Calculated properties

1. InIrO₄ (P2₁/c), neutral lithium at an interstitial site (Liᵢ), pure-element reservoirs, 24-atom supercell: r2SCAN+rVV10 formation energy -2.48 eV
2. AlFeHfPd (I4̄m2), neutral palladium monovacancy (V_Pd), 32-atom host supercell: PBEsol+DMFT largest lasting moment of a d shell in the paramagnet 1.440 μB, largest instantaneous moment of a d shell 2.083 μB
3. ordered Mg₀.₇₅Zn₀.₁₂₅Cd₀.₁₂₅Pt (Cmmm): r²SCAN calculated band gap 0.00 eV
4. VWMoRu (F-43m), (110) surface, 8.7 Å film: MS1 work function 4.75 eV
5. AlPd₂Sr(100) surface (Pmmn), thickness t = 8.6 Å: MACE-MPA-0 (machine-learned potential) surface energy 0.91 J/m2
6. O₃PbV (P4mm), nitrogen-for-oxygen substitution (N_O) (1-fold site), N doping level: 16.7%: GGA-PBEsol density of states within about 0.4 eV of the Fermi level 0.414 states/eV per atom, spin polarisation near the Fermi level 35.46 %, net spin moment of the cell 0.512 μB, largest spin moment on one atom 0.480 μB
7. LaPd₉Y₂ (P4/mmm), nickel-for-palladium substitution (Ni_Pd) (site 2 of 4), sublattice concentration 1/18: GGA-PBEsol (remark: doubtful) net spin moment of the cell 0.279 μB, largest spin moment on one atom 0.174 μB
8. As₂BaLi₄ (R3̄m), silicon-for-arsenic substitution (Si_As), sublattice concentration 1/14: r²SCAN substitution energy 3.12 eV
9. Pb3SnS4 (C2/m), (010) surface, 8.3 Å film: r2SCAN+SOC electron affinity 3.65 eV
10. Mo₂Ti (Fd3̄m), manganese-for-molybdenum substitution (Mn_Mo), sublattice concentration 1/16: HSE substitution energy 1.71 eV
11. ordered SrMg₀.₅Zn₀.₅Bi₂ (C2), neutral zinc antisite on the magnesium site (Zn_Mg), pure-element reservoirs, 32-atom supercell: PET-OMat-S+D3(BJ) (machine-learned potential) formation energy 0.67 eV
12. AgY₄Zn (P4/mmm), neutral yttrium monovacancy (V_Y) (next to 4 Zn), 24-atom host supercell: HSE density of states within about 0.4 eV of the Fermi level 0.843 states/eV per atom
13. Au₂Mg₄Sn (R3̄m), indium-for-tin substitution (In_Sn), sublattice concentration 1/4: MACE-MPA-0 (machine-learned potential) substitution energy 0.03 eV
14. CuO₃Sr₂ (Immm), antimony-for-copper substitution (Sb_Cu), sublattice concentration 1/5: BEEF-vdW (remark: doubtful: the average over energy may be far from the value at the Fermi level itself, and can even change the other way) density of states within about 0.4 eV of the Fermi level 0.149 states/eV per atom
15. BeCd₂HgTe₄ (I4̄2m): MACE-MPA-0 (machine-learned potential) bulk modulus 39 GPa
16. chalcopyrite AlCuTe₂, zinc-for-copper substitution (Zn_Cu), sublattice concentration 1/8: OFR2 (remark: doubtful: it includes the strain energy of another functional's geometry) substitution energy 0.95 eV